First-principles data

With r2SCAN, we obtain for GaAs (F-43m) with Zr replacing 1.56% of the Ga atoms (3.4×10²⁰ cm⁻³) (neutral dopants in a periodic supercell, undoped r2SCAN lattice parameters, without SOC) (remark: the same calculation in HSE06 missed its lab check; dopant states pin the Fermi level, so the carrier count is an estimate) a Fermi level above the valence band edge of 1.170 eV and a rise of the absorption edge of 0.256 eV.